## C$_8$H$_8$Cd$_2$N$_{16}$ (P2$_1$/c, monoclinic)
r2SCAN+rVV10 results
electron occupation of the 4d subshell per cadmium atom: 10
centroid of the occupied Cd 4d PDOS (E$_{VBM}$ = 0): -6.59 eV
electron occupation of the 2p subshell per carbon atom: 2.2
centroid of the occupied C 2p PDOS (E$_{VBM}$ = 0): -5.70 eV
electron occupation of the 2p subshell per nitrogen atom: 3.6
centroid of the occupied N 2p PDOS (E$_{VBM}$ = 0): -4.47 eV

## Hf-Pt-In compound HfPt$_9$In$_2$ (P4/mmm, tetragonal)
DFT-r2SCAN results
ε$_1$ at 633 nm: 9.7
Im(ε) at 633 nm: 42

## DySmNBrCl$_2$ (C2/m, monoclinic)
r2SCAN+rVV10 results
remark: 4f levels left out
convex hull distance ΔE$_{hull}$: 0.0 meV per atom
density ρ: 5.63 g/cm³

## silver copper gallium sulfide (AgCu$_2$GaS$_4$) (Pmn2$_1$, orthorhombic)
DFT-r2SCAN results
stiffness matrix element C$_{11}$: 104 GPa
stiffness matrix element C$_{12}$: 69.0 GPa
stiffness matrix element C$_{13}$: 59.7 GPa
stiffness matrix element C$_{22}$: 97.5 GPa
stiffness matrix element C$_{23}$: 56.8 GPa
stiffness matrix element C$_{33}$: 143 GPa

## Ga$_2$FeTeO$_8$ (Cmmm, orthorhombic)
r2SCAN+U results
mean atomic volume: 10.3 Å³ per atom

## iridium cadmium hydride (Ir$_2$Cd$_3$H$_{12}$) (P1, triclinic)
DFT-r2SCAN results
distance between the nearest iridium and hydrogen atoms: 1.65 Å
distance between the nearest cadmium and hydrogen atoms: 2.09 Å

## Ti-Mo-Ir compound Ti$_2$MoIr (Fm$\bar{3}$m, cubic)
DFT-r2SCAN results
⟨q$_{Bader}$⟩(Ti): 1.36 e
⟨q$_{Bader}$⟩(Mo): -0.50 e
⟨q$_{Bader}$⟩(Ir): -2.23 e

## Sr-Ni-Zn compound Sr$_2$Ni$_2$Zn$_3$ (C2/m, monoclinic)
DFT-r2SCAN results
average Bader volume of Sr: 20.4 Å3
average Bader volume of Ni: 19.3 Å3
average Bader volume of Zn: 20.1 Å3

## yttrium zirconium iridium telluride (Y$_3$Zr$_3$IrTe$_2$) (P$\bar{6}$2m, hexagonal)
DFT-r2SCAN results
modulus of elasticity in shear: 47.6 GPa
modulus of elasticity: 120 GPa
Poisson's ratio (μ): 0.26
density ρ: 7.45 g/cm³
bulk modulus under hydrostatic loading: 83.1 GPa
universal anisotropy: 0.46

## strontium lanthanum telluride (SrLa$_4$Te$_5$) (I4/mmm, tetragonal)
r2SCAN+rVV10 results
EFG V$_{zz}$ (Sr): 1.37 ×10²¹ V/m²
quadrupole asymmetry parameter for strontium: 0.00
Sr NQCC (absolute value): 10.1 MHz
highest ν$_{NQR}$(Sr): 1.68 MHz

## Ta$_2$Eu$_2$O$_7$Cl$_2$ (C2/m, monoclinic)
DFT-r2SCAN results
magnetization: 0.74 T

## Zr2PdGa3 (Cm)
DFT-r2SCAN results
CIE L*: 74
a* value: 1
CIE b*: 0.00
CIELAB chroma: 1

## lanthanum tantalum oxide (LaTa$_2$O$_6$) (C2/m, monoclinic)
DFT-r2SCAN results
interband part of Im ε(ω) at a photon energy of 3 eV: 1.2
interband part of Im ε(ω) at a photon energy of 5 eV: 1.2

## NiCu4Al5 (C2/m)
DFT-r2SCAN results
unscreened free-carrier plasma energy ħω_p: 6.61 eV
unscreened plasma energy (minimum over polarisation directions): 5.70 eV
energy of the lowest plasmon mode: 16.35 eV
solar absorptance of an opaque sample: 36 %
visible light transmittance of a 10 nm film: 25 %
spectral width of the hyperbolic regime: 0.00 eV

## Ca-Rh-Ag compound Ca$_2$RhAg$_3$ (R$\bar{3}$m, rhombohedral)
DFT-r2SCAN results
modulus of elasticity in shear: 30.8 GPa
modulus of elasticity: 81.8 GPa
Poisson's ratio (μ): 0.33
density ρ: 6.86 g/cm³
bulk modulus under hydrostatic loading: 79.3 GPa
universal anisotropy: 0.60

## Ca-Pt-In-Sn compound CaPtInSn (Cmc2$_1$, orthorhombic)
DFT-r2SCAN results
bulk modulus B: 76 GPa